Calculated properties

r²SCAN+rVV10 predicts that strontium-doped tetragonal Hf<sub>0.5</sub>Zr<sub>0.5</sub>O<sub>2</sub> (space group P42/nmc) with Sr on 3.12% of its cation sites and compensating vacancies on 1.56% of its O sites (clamped to the polar phase's (111) plane at 0% biaxial strain, in its own lowest orientation, one quasi-random Zr16Hf15SrO63 cell) (remark: this method missed its lab check) has a ΔE relative to the polar Pca2_1 film of 39.0 meV per formula unit.
r2SCAN gives Mn replacing Al in niobium trialuminide (NbAl<sub>3</sub>) (space group I4/mmm) (the lowest of the inequivalent sites) (remark: not checked against measurements) a solution energy of Mn relative to bulk Mn and bulk Al of 0.73 eV.
r²SCAN with semicore states gives an O atom (bonded to 4 In at 2.12 to 2.63 Å) in non-crystalline In-Zn oxide of metal composition In:Zn = 5:1 (defect-free, quenched sample 4) (remark: such values missed their lab check; a learned potential made the glass) a ¹⁷O C_Q of 3.17 MHz.
r²SCAN molecular dynamics predicts that the recoil ejection of HfBr2 from the surface of monoclinic HfO<sub>2</sub>(-111), initially bare, with O replaced by 2 Br at 3.1 per nm² (kick along the outward normal to the group HfBr2 as a whole with ligands that it shared with its neighbours, which has 4 Hf-O and 3 Br-Hf bonds to the surface and whose Hf lies 2.50 Å below the highest atom, 1.31 nm² cell at 0 K, one trajectory after a recoil of 30.62 eV, the departing fragment being the kicked atoms with any ligands that hung on them, less any that have broken away) has a normal kinetic energy of the departing fragment at 312.98 fs of 2.62 eV.
RPBE//rev-vdW-DF2 gives the elementary step cyclo[C(CHO)CHCHCHCH]* → cyclo[C(CO)CHCHCHCH]* + H* on the Rh(100) surface an activation barrier relative to the adsorbed reactant of 0.81 eV.
PBEsol on rescaled r²SCAN geometries predicts that a freestanding 1.28-nm-thick (0001)-oriented thin film of tungsten carbide (WC) (space group P-6m2) (9 atomic layers, both faces W-terminated, with 6.8 Cl atoms/nm² adsorbed in an ordered layer on the top face, 300 K, current along [1-100]) (remark: not checked against measurements; the adsorbed atoms are so close that they probably repel and overlap) has a ballistic electrical conductance per unit width with a rigid -0.2 eV shift of the Fermi level of 5.71 G₀/nm, a ballistic electrical conductance per unit width with a rigid -0.1 eV shift of the Fermi level of 5.99 G₀/nm, a ballistic electrical conductance per unit width with a rigid +0.1 eV shift of the Fermi level of 6.65 G₀/nm and a ballistic electrical conductance per unit width with a rigid +0.2 eV shift of the Fermi level of 6.98 G₀/nm.
TASK gives a silicon dangling bond with C_2O back-bonds near the interface of a SiO<sub>2</sub> layer on 3C-SiC(001) (0.8 Å into the 3C-SiC from interface 1) (remark: one site in one model; the same calculation in HSE06 failed its lab check) a disproportionation energy U_eff for 2 D^q → D^(q+1) + D^(q−1), q = 0 of 0.92 eV.
RPBE-D3//r²SCAN+rVV10 predicts that MoO<sub>2</sub>Cl<sub>2</sub> adsorbed on tetragonal SrTiO<sub>3</sub>(001) with a hydroxylated SrO termination carrying 3.3 OH shared between two Sr atoms and 3.3 lattice OH per square nanometre (coverage 0.83 per nm², reacted: split into MoO2Cl (on O and Sr) and Cl (on Sr), 1 Mo-Cl bond opened) (remark: not checked against measurements; the real surface's reconstruction is left out; the surface is metastable, as it has a lower form; other products may be lower) has a reactive adsorption energy from the gas (negative if exothermic) of -2.83 eV.
r2SCAN predicts that B solute at the Σ19 (116)/[1-10] symmetrical tilt grain boundary of bcc W (one solute atom per 0.62 nm²) (remark: only its sign was checked against measurements) has a change in Griffith work of interfacial separation per solute atom (Rice-Wang, negative if embrittling), solute at the energetically preferred site on either fracture surface of 0.12 eV and an areal change in separation energy caused by the solute, for the most favorable site on either fracture surface of 0.03 J/m^2.
r2SCAN gives interstitial Cu in NiSi2 (space group Fm-3m) a Cu Bader charge of 0.13 e, a μ(Cu) of 0 μB, a relaxation volume of 10.9 Å^3, a d<sub>min</sub>(Cu-Si) of 2.44 Å and a d<sub>min</sub>(Cu-Ni) of 2.69 Å.
ωB97M-V//r²SCAN+rVV10 gives the reaction Hf* + 4 F* + 4 H2(g) → Hf vacancy + HfH4(g) + 4 HF(g) at a top Hf atom (originally bonded to 6 F) on a-HfF<sub>4</sub> (1.39 nm² cell) (remark: r2SCAN+rVV10 missed its lab check on which materials etch; one site of one small amorphous model) an overall energy of reaction per atom etched of 12.07 eV.
PBEsol predicts that zinc sulfide (ZnS) (space group P6<sub>3</sub>mc) (wurtzite structure, in tension along [0001], other stresses relaxed) (remark: the same calculation in r2SCAN missed its lab check) has an ideal tensile strength σ<sub>ideal</sub> at the first Cauchy stress maximum of 13.4 GPa.
LAK on r²SCAN geometries gives InGaZnO<sub>4</sub>:P (R3m, 11.1% substitution on the Ga site, [P] = 1.4×10²¹ cm⁻³) (crystal with Ga and Zn in separate layers, periodic array of neutral dopants, at the undoped r2SCAN lattice, site symmetry m, no spin-orbit coupling) (remark: not checked against measurements; another form is close in energy, and other methods may prefer it) a height of the Fermi level above the conduction band bottom for rigid-band doping of the pure crystal to the same free-electron density of 1.848 eV and a DOS at the Fermi level in the rigid-band approximation (undoped host, same electron density) of 3.1e+21 per eV per cm³.
PBEsol on HSE06 geometries predicts that interstitial Mn in diamond-cubic Ge (space group Fd-3m) (at the measured lattice, charge +1, spin 2, about C3v symmetry, nucleus: Ge with 4 Ge at 2.43 to 2.53 Å and 1 Mn at 2.88 Å, 2.88 Å from the atom with the most spin, mean of 3 alike) (remark: the isotropic part lacks core polarization) has a ⁷³Ge Fermi contact hyperfine interaction of -1.49 MHz and a ⁷³Ge axial hyperfine parameter b (defined by A∥ = a + 2b) of 0.14 MHz.
rev-vdW-DF2//r²SCAN+rVV10 gives the reaction Hf* + 4 F* + 2 Ga(NMe2)3(g) → HfF2(NMe2)2(g) + 2 GaF(NMe2)2(g) at the added Hf atom (originally bonded to 6 F) on HfF4(100) with one added HfF4 unit (1.52 nm² cell) (remark: r2SCAN+rVV10 missed its lab check on which materials etch) an overall energy of reaction per atom etched of 2.16 eV.
LDA on r²SCAN+rVV10 geometries predicts that ferroelectric orthorhombic (Pca2_1) Hf<sub>0.5</sub>Zr<sub>0.5</sub>O<sub>2</sub>(111) sandwiched between short-circuited Pt(111) electrodes (6 cation planes thick, ordered alloy, fcc Pt strained to fit the film, abrupt single-domain model, polarization counted from cubic fluorite, with W in place of all the outermost cations and 1 O added for each outermost cation at its top interface, polarized away from the top interface) (remark: not checked against measurements; an electrode reconstructed; sensitive to spin; the film became distorted at an interface; an electrode reconstructed in the reference capacitor) has a change in electron barrier height at the top interface relative to the stoichiometric interface of -0.12 eV.
LDA predicts that the P21/c monoclinic phase of Hf<sub>0.5</sub>Zr<sub>0.5</sub>O<sub>2</sub> with Ge dopants on 6.25% of cation sites and Ti co-dopants on 6.25% (stress-free, one quasi-random Hf14Zr14Ge2Ti2O64 cell) (remark: not checked against measurements) has an energy relative to the polar orthorhombic Pca2_1 phase of -37.7 meV per formula unit.
r2SCAN predicts that an O atom (bonded to 1 Ga and 3 Zn; to 2 Ga and 2 Zn without the defect; 2.49 Å from the defect) at an O vacancy with one H 3.4 Å away (charge -1; as H on metal; the missing O was bonded to 2 Ga and 2 Zn; the metals nearest to the vacant site are Zn at 1.3 Å, Zn at 1.6 Å, Ga at 2.3 Å, In at 2.8 Å and Ga at 3.2 Å) in InGaZnO<sub>4</sub> (amorphous, quench rate = 3 K/ps) (remark: such values missed their lab check; a learned potential made the glass; it may ionize in a larger cell; metals trap two of the electrons, and in HSE06 such forms are almost never as stable as charge +1) has a ¹⁷O C_Q of 3.39 MHz and an EFG tensor asymmetry of 0.44.
r²SCAN+rVV10 on r²SCAN geometries predicts that (001) cleavage through a layer of substitutional Al on Si sites in molybdenum disilicide (MoSi<sub>2</sub>) (space group I4/mmm) (C11b structure, 2.44 Al per nm² or 1 per 4 primitive cells of the plane, neutral cell, cut between atomic planes 1.33 Å apart, with Si outermost on both sides) (remark: not checked against measurements) has a change in unrelaxed cleavage energy per Al atom with respect to the pristine crystal of -0.13 eV, a σ<sub>max</sub> of the rigid traction–separation curve (estimated at the r²SCAN peak position) of 34.7 GPa and an estimated change in peak cohesive stress (σ<sub>max</sub> − σ<sub>max</sub>,pure)/σ<sub>max</sub>,pure at the r2SCAN peak-traction opening of -4.5 %.
HSE06 on r²SCAN geometries predicts that an O atom (bonded to 4 Zn; 3.81 Å from the defect) at an O vacancy with one H 2.9 Å away (charge -1; as H on metal; the missing O was bonded to 4 Zn; the metals nearest to the vacant site are Zn at 1.5 Å, Zn at 1.6 Å, Zn at 1.8 Å, Zn at 2.3 Å and Zn at 3.2 Å) in non-crystalline In-Zn oxide of metal composition In:Zn = 1:2 (remark: such values missed their lab check; a learned potential made the glass; it may ionize in a larger cell; metals trap two of the electrons, and in HSE06 such forms are almost never as stable as charge +1) has a ¹⁷O C_Q of 2.39 MHz.
HISS gives Ru replacing Ga in CuAu-type In<sub>0.5</sub>Ga<sub>0.5</sub>As (net spin 0 μB at charge +1 and 1 μB at charge 0) (remark: such values missed their lab check) a photon energy of vertical emission on electron capture at charge +1, if radiative of 0.28 eV, a vertical optical ionization energy, electron to the conduction band, initial charge state 0 of 0.75 eV, a vertical transition energy for radiative hole capture, initial charge state 0 of 0.19 eV and a vertical photoionization energy for hole emission from charge state +1 of 0.66 eV.
ωB97M-V//ωB97X-D3(BJ) gives an intermediate of the gas-phase ligand exchange Nb((CH3)3CN)(N(CH3)2)3 + AlH(CH3)2 → NbH((CH3)3CN)(N(CH3)2)2 + Al(N(CH3)2)(CH3)2 (singlet, with both the old and the new bonds) (remark: not checked against measurements) a H(298 K) − ΣH(free reactants, 298 K) of -152.2 kJ mol⁻¹.
HSE06 ΔSCF predicts that a Zn atom (bonded to 5 O at 1.94 to 2.29 Å; 3.4 Å from the defect's centre; 0.5 Å into the amorphous InGaZnO4 from the interface) at C on O's site with added H (charge +5; 2.7 Å into the amorphous InGaZnO4 from the interface) in a stack of amorphous Al<sub>2</sub>O<sub>3</sub>/amorphous InGaZnO<sub>4</sub> heterostructure (remark: atoms' shifts narrowly missed their lab check; one small model of the interface; includes a wider rearrangement of the stack; atoms move off their sites) has an E<sub>B</sub>(Zn 2p, with defect) − E<sub>B</sub>(Zn 2p, same atom without defect) of 2.07 eV.
LAK on r²SCAN+rVV10 geometries gives Re-doped 2H-MoS<sub>2</sub> (P63/mmc) with 2% of Mo sites substituted (3.7×10²⁰ cm⁻³) (bulk layered crystal, periodic array of neutral dopants, at the undoped r2SCAN+rVV10 lattice, no spin-orbit coupling) (remark: not checked against measurements; its carriers are neither clearly free nor bound) a conduction valley energy at K relative to the CB edge, undoped host of 0.038 eV.
B3LYP-D4/C-PCM gives the second intermediate in the aqueous cleavage of the Si-N bond of Si(NH2)F2-NHSiH3 (a cluster model of silicon nitride) by OH⁻ with N(CH3)4⁺ (3 further explicit waters, etchant at 1 mol/L, its parts already together, associative path; at this point: adduct) a Si–N distance to the leaving group of 2.046 Å, a Si–O bond distance (new bond) of 1.643 Å and a new bond–leaving group bond angle of 89 deg.
PBEsol predicts that zinc- and hafnium-codoped wurtzite Al<sub>0.75</sub>Sc<sub>0.25</sub>N, with 8.33% and 8.33% of cation sites occupied, respectively (stress-free, one quasi-random Al28Sc12Hf4Zn4N48 cell, uniform polarization reversal through the layered hexagonal structure) (remark: not checked against measurements) has a ΔE<sub>sw</sub> (switching barrier) of 49.5 meV per formula unit, an energy of the switched state relative to the initial state, with the dopant sites unchanged of 4.9 meV per formula unit and a P<sub>s</sub> along c (ΔP/2) of 106.5 μC/cm².
r²SCAN+rVV10 predicts that Al_Se defect in a free-standing 1T-PtSe<sub>2</sub> monolayer (remark: depends on the cell's size; not checked against measurements) has a neutral formation energy E_f⁰ (fcc Al, solid Se references) of 1.06 eV.
r²SCAN+rVV10 gives a zero-bias junction of w-AlN(0001) with O-terminated IrO<sub>2</sub>(101) on both sides (8 cation planes thick, rutile IrO2 strained to fit the film, single domain, polarized from bottom to top, with one N vacancy in the outermost layer at the bottom interface, one per 50 Å², neutral cell, planes counted from the interface that the polarization points away from) (remark: not checked against measurements; an electrode reconstructed) an out-of-plane polar offset Δz(cation–anion) at cation plane 1 of 0.76 Å, an out-of-plane polar offset Δz(cation–anion) at cation plane 2 of 0.59 Å, an out-of-plane polar offset Δz(cation–anion) at cation plane 3 of 0.59 Å, an out-of-plane polar offset Δz(cation–anion) at cation plane 4 of 0.59 Å, an out-of-plane polar offset Δz(cation–anion) at cation plane 5 of 0.59 Å and an out-of-plane polar offset Δz(cation–anion) at cation plane 6 of 0.59 Å.
r²SCAN with semicore states predicts that a Zn atom (bonded to 5 O at 1.99 to 2.25 Å) in non-crystalline Ga-Zn oxide of metal composition Ga:Zn = 1:5 (defect-free, quenched sample 3) (remark: such values missed their lab check; a learned potential made the glass) has a C_Q (e²qQ/h) of ⁶⁷Zn of 25.5 MHz.
PBEsol predicts that perovskite SrZrO3 with 1 Mg for Sr in 8 formula units (stress-free, space group Pm, pseudocubic axes a ≤ b ≤ c) (remark: not checked against measurements; includes local shifts around the defects) has an average a-axis polar displacement of zirconium atoms of 0.031 Å, an avg. Zr polar shift ∥ b of 0.000 Å and a mean polar off-centring of zirconium along the c axis of 0.067 Å.
CCSD(T)//ωB97X-D3(BJ) gives the gas-phase dissociative ionization e⁻ + InMe2(SiMe3) → InMe(SiMe3)⁺ + CH3 + 2 e⁻ (remark: not checked against measurements) a thermochemical onset at 0 K of 8.07 eV.
r2SCAN predicts that Zn diffusion along the [1-100] symmetric tilt boundary with a (11-21) boundary plane in hcp Ru (remark: this method missed its lab check) has a Zn–V pair migration energy along [1-100] (Ru sites) of 1.43 eV and a Zn–V pair migration energy along [11-2-6] (Ru sites) of 1.43 eV.